DFT results

NiCuTe (F-43m), neutral vacant Te site, simulation box of 24 atoms by BEEF-vdW → N(E) within ~0.4 eV of EF 0.551 states/eV per atom
Pb3SnSSe3 (Cm), (010) surface, 6.4 Å film by DFT-PBEsol → electron affinity 4.02 eV
LaAu6Si2 (P4/mmm), substitutional Ge on the Si site, on 1 of 8 sublattice sites by DFT (r2SCAN) → a-axis lattice constant 4.391 Å, lattice constant c 8.761 Å, mean dopant–neighbour distance over the 5 closest atoms 2.576 Å, relative change in mean atomic volume 0.530 %
YHf5N6 (C2/m), neutral N vacancy (site 1 of 2), 36-atom cell, from the pure elements by DFT-PBEsol (remark: doubtful) → E_f 3.47 eV
AlB2-type ZrB2 (P6/mmm), (10-11) surface, 10.8 Å film by DFT-PBEsol → N(E) within ~0.2 eV of EF 0.275 states/eV per atom
Ir2Rh (P-3m1) by HSEsol → N(E) within ~0.2 eV of EF 0.752 states/eV per atom, average Fermi velocity 7.840 10⁵ m/s
RbCrSe2 (R3m), (11-20) surface, 5.7 Å film by SCAN+rVV10 (remark: doubtful: the cell's symmetry or starting geometry may have kept it from a lower structure) → ionization potential 3.42 eV
Ru2CoCu2Al5 (P4mm), neutral Co antisite on the Cu site (next to 8 Al, 5 Cu and 1 Ru), simulation box of 40 atoms by r2SCAN+rVV10 → N(E) within ~0.4 eV of EF 0.424 states/eV per atom, spin polarisation near the Fermi level -7.16 %
RbScTe2 (R-3m) by HISS → theoretical minimum vertical band gap 2.675 eV, directional harmonic mean hole mass ⟨1/mh*⟩⁻¹ 0.320 m_e
Sr2CaPt6PdB2 (C2/m), Cu substituting for Pt, 1 in 18 by DFT-PBEsol → N(E) within ~0.4 eV of EF 0.257 states/eV per atom
Ti2Ta3NbMn6 (I4mm) by DFT-PBEsol → formation energy per atom -0.28 eV atom⁻¹
Sc4RuPd2Zn (C2/m) by HISS → N(E) within ~0.4 eV of EF 0.412 states/eV per atom